The (100) surface of DyCoGa5 (space group P4/mmm) (ending in DyCoGa2 over 3 Ga) was studied in r2SCAN meta-GGA, where its work function equals 4.1 eV.
The (112) surface of BaMnAsF (space group P4/nmm) (ending in BaAs over Mn2F2) was studied in r2SCAN meta-GGA, where its surface formation energy equals 0.8 J/m2.
trigonal YbZn2As2 (space group P-3m1) was studied in r2SCAN meta-GGA, where its shortest Zn–As bond length equals 2.51 Å and its shortest Yb–As bond length equals 2.96 Å.
Within r²SCAN+rVV10, C13H9ClCu2N4 (space group P-1) is found to have a calculated electronic band gap of a single layer of 1.73 eV and a calculated minimum vertical band gap of the free-standing layer of 1.74 eV.
Within r²SCAN+rVV10, monoclinic CuAuBr2Cl2 (space group C2/c) is found to have an energy above the ground-state hull of 68 meV/atom, a crystal binding energy relative to isolated atoms of 2.67 eV/atom, a calculated density of 5.18 g/cm3 and an energy of formation including the spin-orbit interaction of -0.414 eV/atom.
Substitutional Sb on the Te site in orthorhombic Cs2Te3 (space group Cmc2_1) (site 4a at 0 0.28 0.65, in the growth that favours it most) was studied in r²SCAN+rVV10 with HSE06 band edges, where its formation energy in the +1 charge state with the Fermi level at the valence band maximum equals 0.21 eV, its formation energy in the 0 charge state with the Fermi level at the valence band maximum equals 0.47 eV and its formation energy in the -1 charge state with the Fermi level at the valence band maximum equals 1.55 eV.
Within r²SCAN with HSE06 band edges, a native F interstitial in tetragonal BaAgSF (space group P4/nmm) (remark: further charges may be stable) is found to have an acceptor ionization energy (0/−1) of 0.80 eV and an E_CBM - E(0/−1) of 1.73 eV.
Al on Si's site next to a vacancy of Si in 3C-SiC (space group F-43m) was studied in r2SCAN meta-GGA (remark: Al_Si–v_Si(-1) can rearrange into a lower defect; Al_Si–v_Si can rearrange into a lower defect; v_Si can rearrange into a lower defect), where its pairing energy (Al(Si)⁻¹ + V(Si)⁰ ⇌ (Al(Si)–V(Si))⁻¹, positive if bound) equals -0.13 eV.
Within HSE06 hybrid DFT, the (10-1) face of monoclinic Sr2VO(PO4)2 (space group Cc) (top layer 2 O, then 2 O and Sr2VOP2, from the bulk band edges) is found to have an electron affinity χ of 3.9 eV.
Within r²SCAN+rVV10, the (111) surface of Pb3SnTe4 (space group P4/mmm) (ending in half a plane of SnTe over PbTe) is found to have a directionally averaged tensile surface stress of 0.0 N/m.
The (10-10) face of hexagonal Mn3Fe2Si3 (space group P6_3/mcm) (top layer Si, then Fe) was studied in r2SCAN meta-GGA, where its work function equals 4.9 eV.
The (100) face of ottemannite Sn2S3 (top layer Sn (out of SnS), then S (out of SnS), S, Sn (out of SnS), S (out of SnS) and SnS, from the bulk band edges) was studied in HSE06 hybrid DFT, where its electron affinity χ equals 3.7 eV. Measurements on Sn2S3 (Pnma) find an electron affinity of 3.56 eV (single crystal, 300 K, XPS and IPES).
The (110) surface of La3Se4 (space group I-43d) (ending in half a plane of Se over La) was studied in r²SCAN+rVV10, where its directionally averaged tensile surface stress equals 1.0 N/m.
Within CCSD(T) embedded in RPA+, Ag migration by the interstitial mechanism in Si (diamond-cubic, charge +1) is found to have a migration energy barrier for 3D percolation of 0.43 eV.
Within r²SCAN with HSE06 band edges, a Ga-site vacancy in rhombohedral CdGaAsS (space group R3m) (in the growth that favours it most) is found to have a formation energy in the +3 charge state with the Fermi level at the valence band maximum of 1.72 eV, a formation energy in the +2 charge state with the Fermi level at the valence band maximum of 2.53 eV, a formation energy in the +1 charge state with the Fermi level at the valence band maximum of 2.77 eV, a formation energy in the -1 charge state with the Fermi level at the valence band maximum of 4.18 eV, a formation energy in the -2 charge state with the Fermi level at the valence band maximum of 4.65 eV and a formation energy in the -3 charge state with the Fermi level at the valence band maximum of 5.91 eV.
Within r2SCAN meta-GGA, a substitutionally disordered alloy of Sc0.25Zr0.75Al3 (space group Pm-3m) is found to have an alloy mixing energy E_mix of -4.5 meV/atom, a symmetric Margules parameter W of -0.096 eV per shared site, a calculated density of 3.91 g/cm3 and a relative excess volume V^E/V_Vegard of 0.0 %.